{"formula": "m-HfO2", "case": "S–Si complex (S(O)–Si(Hf)), charge -1, spin 1/2, on the O site with 4 Hf at a mean 2.20 Å, about C1 symmetry, nucleus: O with 3 Hf at 2.08 to 2.15 Å, 2.72 Å from the atom with the most spin", "xc": "HSE06", "remark": "this charge is never the stable one", "isotropic ¹⁷O HFCC [MHz]": -35.9, "anisotropic ¹⁷O hyperfine coupling constant b (A∥ = a + 2b) [MHz]": -3.20, "¹⁷O quadrupole coupling constant [MHz]": 0.95, "electric field gradient asymmetry parameter": 0.27, "integrated spin magnetization in the atom's Voronoi volume [electrons]": 0.044, "site-projected net spin of s character (PAW sphere) [electrons]": 0.004}